Computed values

Q: What does DFT (r2SCAN) give for MgSeO3 (magnesium selenite) [No. 62]?
A: The maximum polar-mode LO frequency ωLO is 823 cm⁻¹.

Task: estimate the r²SCAN+U and HSE06 result for MnTa3(PO4)6 [No. 1].
Answer: maximum polar-mode LO frequency ωLO 1296 cm⁻¹

Task: estimate the DFT (r2SCAN) result for Y3Si6N11 [No. 100].
Answer: maximum polar-mode LO frequency ωLO 1214 cm⁻¹

Q: What does DFT (r2SCAN) give for orthorhombic sodium azanide?
A: The maximum polar-mode LO frequency ωLO is 3449 cm⁻¹.

Q: What does r²SCAN and r²SCAN+rVV10 give for Sr2GeS4 [No. 40]?
A: The maximum polar-mode LO frequency ωLO is 410 cm⁻¹.

Q: What does DFT (r2SCAN) give for Ag3Mg2F7 [I4/mmm]?
A: The maximum polar-mode LO frequency ωLO is 600 cm⁻¹.

Task: estimate the r²SCAN+U and HSE06 result for CrB2O4 [No. 15].
Answer: maximum polar-mode LO frequency ωLO 1256 cm⁻¹

Q: What does r²SCAN and r²SCAN+rVV10 give for As2TeSe2 [No. 160]?
A: The maximum polar-mode LO frequency ωLO is 236 cm⁻¹.

Task: estimate the r²SCAN and HSE06 result for Yb2Sn2O7 (ytterbium stannate) [No. 227].
Answer: maximum polar-mode LO frequency ωLO 705 cm⁻¹

Q: What does r²SCAN and r²SCAN+rVV10 give for ZrS3 (zirconium trisulphide) [No. 63]?
A: The maximum polar-mode LO frequency ωLO is 533 cm⁻¹.

Q: What does DFT (r2SCAN) give for ordered Mg0.5Cd0.5O [No. 59]?
A: The maximum polar-mode LO frequency ωLO is 623 cm⁻¹.

Task: estimate the r²SCAN+U and HSE06 result for Ca2TaWO6 [P21/c].
Answer: maximum polar-mode LO frequency ωLO 717 cm⁻¹

Task: estimate the r²SCAN+U and PBEsol+U result for MnSnO4 [No. 65].
Answer: maximum polar-mode LO frequency ωLO 778 cm⁻¹

Q: What does r²SCAN+U and HSE06 give for YFe(AsO4)2 [No. 119]?
A: The maximum polar-mode LO frequency ωLO is 970 cm⁻¹.

Q: What does DFT (r2SCAN) give for Yb4OCl6 [P63mc]?
A: The maximum polar-mode LO frequency ωLO is 432 cm⁻¹.

Task: estimate the r²SCAN and HSE06 result for CaRuF6 [No. 148].
Answer: maximum polar-mode LO frequency ωLO 677 cm⁻¹

Task: estimate the PBEsol+U result for Ag2RhF8 [C2/m].
Answer: maximum polar-mode LO frequency ωLO 635 cm⁻¹

Task: estimate the r²SCAN+U result for orthorhombic neodymium cobalt oxide.
Answer: maximum polar-mode LO frequency ωLO 674 cm⁻¹

Q: What does DFT (r2SCAN) give for NaLiB4O7 (sodium lithium tetraborate) [No. 43]?
A: The maximum polar-mode LO frequency ωLO is 1492 cm⁻¹.

Task: estimate the DFT (r2SCAN) result for antiperovskite Mg3AsN [No. 221].
Answer: maximum polar-mode LO frequency ωLO 629 cm⁻¹

Task: estimate the DFT (r2SCAN) result for CaGeN2 [No. 122].
Answer: maximum polar-mode LO frequency ωLO 822 cm⁻¹

Task: estimate the DFT (r2SCAN) result for Cu3PSe3S [Cm].
Answer: maximum polar-mode LO frequency ωLO 421 cm⁻¹

Task: estimate the DFT (r2SCAN) result for PbBiO(PO4) [No. 2].
Answer: maximum polar-mode LO frequency ωLO 1080 cm⁻¹

Task: estimate the DFT (r2SCAN) result for AgHg2BS4 [Pmn21].
Answer: maximum polar-mode LO frequency ωLO 632 cm⁻¹

Task: estimate the r²SCAN and r²SCAN+rVV10 result for SbP5 [No. 8].
Answer: maximum polar-mode LO frequency ωLO 458 cm⁻¹

Task: estimate the DFT (r2SCAN) result for Ca2YSbO6 [No. 148].
Answer: maximum polar-mode LO frequency ωLO 730 cm⁻¹

Q: What does r²SCAN and r²SCAN+rVV10 give for Ba2GaAsO [No. 11]?
A: The maximum polar-mode LO frequency ωLO is 537 cm⁻¹.

Q: What does r²SCAN and HSE06 give for Li2CuW2O8 [No. 2]?
A: The maximum polar-mode LO frequency ωLO is 956 cm⁻¹.

Task: estimate the DFT (r2SCAN) result for SnB4O7 [Pmn21].
Answer: maximum polar-mode LO frequency ωLO 1335 cm⁻¹

Task: estimate the r²SCAN and r²SCAN+rVV10 result for NbOF3 (niobium oxide trifluoride) [No. 63].
Answer: maximum polar-mode LO frequency ωLO 1031 cm⁻¹

Task: estimate the DFT (r2SCAN) result for Na10SrSn12 [No. 217].
Answer: maximum polar-mode LO frequency ωLO 168 cm⁻¹

Q: What does r²SCAN and r²SCAN+rVV10 give for C8H10K2N2Zn [No. 15]?
A: The maximum polar-mode LO frequency ωLO is 3531 cm⁻¹.